DFT results

According to GFN1-xTB (tight binding), Sn2Ge5Si in Fmm2 has a ΔE vs. I-4 order of 17.88 meV/atom.

At the DFT (PBEsol) level, CdAg2GeSe4 in P1 shows a ΔE vs. I-4 order of 9.231 meV/atom.